potassium lead cerium bromide KPb$_{2}$CeBr$_{8}$ [P2/m, No. 10]
functional: r²SCAN+U shifted to the HSE06 gap
refractive index at 589 nm (at 40° from c): 1.84
refractive index at 589 nm (at 41° from a): 1.88
refractive index at 589 nm (along b): 1.89